At the r²SCAN level, CuLi3O2 [P4_2/mcm, #132] shows a net magnetic moment μ of 0.0 μB per atom.
According to PBEsol, L21 TiFe2Ge (compare: mixture) has a volume V from the PBE functional revised for solids (PBEsol) of 11.65 Å3/atom and a PBEsol formation energy of -0.557 eV/atom.
At the r2SCAN+rVV10 level, Na2MgCl4 [Imma] shows a formation energy from the elements of -2.1 eV/atom.
At the HSE06 level, TmAgSe2 [P212121] (remark: 4f levels left out) shows a theoretical band gap of 2.0 eV.
At the r²SCAN level, the V3CuPb4O12 (10-10) surface [P-3, #147] (remark: perhaps lowered by a distortion) shows a surface energy γ of 0.4 J m⁻².
At the r²SCAN level, Sc15FeO24 [R-3, #148] shows an average volume per atom of 12 Å3/atom.
According to r2SCAN+U, MoMn3O6 [R-3, #148] has a density ρ of 5.03 g/cc and a signed distance to the hull of all other phases (positive above) of 63 meV/atom.
According to the study of doping limits (r2SCAN, against HSE06's band edges), CsGaSe2 [C2/c] has a p-type pinning level E_pin − E_VBM of -0.19 eV.